DFT results

1. Se in P3₁21, (0001) biaxial strain, ε = +0.75%: PBE+D3(BJ) lattice constant a 4.074 Å, lattice constant c 5.111 Å, density 5.355 g/cm³, mean distance to the nearest neighbour 2.441 Å, shortest distance from Se to its first shell of neighbours 2.441 Å, longest distance from Se to its first shell of neighbours 2.441 Å [experiment: unstrained Se (grey hexagonal, P3121): a = 4.366, c = 4.959 Å; unstrained Se (hexagonal, P3121): density 4.8 g/cm³ (300 K)]
2. Ag1 In1 in R3̄m, (0001) biaxial strain, ε = +2%: PBEsol lattice constant a 3.232 Å, lattice constant c 13.61 Å, density 9.013 g/cm³, mean distance to the nearest neighbour 2.937 Å, shortest distance from In to its first shell of neighbours 2.937 Å, longest distance from In to its first shell of neighbours 3.232 Å
3. HfW2TiO8 in Pm, -3% uniaxial strain along [010]: PBEsol lattice constant a 4.858 Å, lattice constant b 2.831 Å, lattice constant c 9.725 Å, density 8.964 g/cm³, mean distance to the nearest neighbour 1.966 Å, shortest distance from W to its first shell of neighbours 1.943 Å
4. O2 Se1 V2 in I4₁md, at 4.5 GPa: PBEsol lattice constant a 5.365 Å, lattice constant c 8.714 Å, density 5.637 g/cm³, mean distance to the nearest neighbour 1.984 Å, shortest distance from V to its first shell of neighbours 1.877 Å, longest distance from V to its first shell of neighbours 1.886 Å
5. Mo1 Te4 V1, sheet: PBE (remark: doubtful) lattice constant a 3.557 Å, lattice constant b 6.176 Å, mean distance to the nearest neighbour 2.706 Å, height between the outermost atoms 3.682 Å
6. Cd1 Pb1 Se1 Te1 in Amm2, at 4 GPa: PBEsol lattice constant a 5.762 Å, lattice constant b 6.000 Å, lattice constant c 6.128 Å, density 8.248 g/cm³, mean distance to the nearest neighbour 2.817 Å, shortest distance from Pb to its first shell of neighbours 2.888 Å
7. Bi1 Ga1 O3 in R3c, (0001) biaxial strain, ε = -1.5%: PBEsol lattice constant a 5.442 Å, lattice constant c 13.81 Å, density 9.192 g/cm³, mean distance to the nearest neighbour 2.004 Å, shortest distance from Bi to its first shell of neighbours 2.317 Å, longest distance from Bi to its first shell of neighbours 2.440 Å
8. Mo4S3Se5 in P3m1, -0.8% biaxial strain in the (0001) plane: PBE+D3(BJ) lattice constant a 3.203 Å, lattice constant c 25.05 Å, density 6.528 g/cm³, mean distance to the nearest neighbour 2.460 Å, shortest distance from Mo to its first shell of neighbours 2.402 Å, longest distance from Mo to its first shell of neighbours 2.522 Å
9. Ge1 O8 Si2 Ti1 in P3m1, at 10 GPa: r2SCAN lattice constant a 5.272 Å, lattice constant c 9.073 Å, density 2.317 g/cm³, mean distance to the nearest neighbour 1.626 Å, shortest distance from Si to its first shell of neighbours 1.580 Å, longest distance from Si to its first shell of neighbours 1.596 Å
10. Al1 B2 in P6/mmm: PBE lattice constant a 3.010 Å, lattice constant c 3.287 Å, density 3.130 g/cm³, mean distance to the nearest neighbour 1.956 Å [experiment: a = 3, c = 3.24 Å (hexagonal), density 3.15 g/cm³ (X-ray)]
11. HfZr2Nb2N5 in Immm, +1% biaxial strain in the (001) plane: PBEsol lattice constant a 3.179 Å, lattice constant b 4.521 Å, lattice constant c 15.72 Å, density 9.066 g/cm³, mean distance to the nearest neighbour 2.218 Å, shortest distance from Nb to its first shell of neighbours 2.195 Å
12. Cd4 Mn2 Sc5 in Pbam: PBE lattice constant a 7.695 Å, lattice constant b 17.91 Å, lattice constant c 3.296 Å